{"compound": "Hf3N2", "space_group": "R3m", "method": "DFT-r2SCAN", "nearest-neighbour Hf–N distance [Å]": 2.23}